Simulation summary

Formula, Symmetry, System, Theory, Remark, Result
Sn4S3Se5, Cm, (010) plane strained biaxially by -4.5%, LDA, -, strain energy per atom 28.14 meV atom⁻¹; avg. in-plane stress (+ = tension) -4.379 GPa
Ni4TiGeO8, F-43m, -, mBJ, not the ground state, highest spin moment of any atom 1.762 μ_B
CoRhAl2, Imm2, -, MACE-MPA-0 (machine-learned potential), -, lowest optical-branch frequency at the BZ center (negative for an imaginary mode) 134.3 cm⁻¹
Al2AsSb, P3m1, (0001) plane strained biaxially by +2%, revPBE, -, "computed direct gap Eg,dir 0.220 eV"
LiMoSe2, R-3m, -, r2SCAN, -, volume per atom 17.9 Å³/atom
SnSi5C6, P3m1, P = 10 GPa, PBEsol, -, lattice parameter a 3.111 Å; unit cell dimension c 15.36 Å; density ρ 4.273 g/cc; ⟨dNN⟩ 1.873 Å; minimum first-shell coordination distance d_min of C 1.817 Å; maximum first-shell C–neighbour separation r_max 2.022 Å
GaAsP2S6, R3, in the GaAsP2Se6 lattice, PBE0@PBE, -, computed VBM–CBM gap 2.29 eV
In2GaAlO6, P-6m2, -, GW (G₀W₀@PBE), -, computed VBM–CBM gap 3.44 eV
Sn2SiGe3, P3m1, (0001) plane strained biaxially by +1.5%, PBEsol, -, strain energy per atom 4.649 meV atom⁻¹; avg. in-plane stress (+ = tension) 2.003 GPa
TiTaNb2Co8, P3m1, -, PBEsol, -, heat of formation -0.25 eV per atom
CdSn3O4, -, sheet, WC, doubtful, ionisation energy 4.90 eV
antimony(III) sulfide, -, "2D slab, uniaxial Δa/a0 = +2.4%, with a the shortest lattice vector", PBEsol, -, "strain energy per atom 3.267 meV atom⁻¹; σ2D (uniaxial, tensile positive) 1.682 N/m"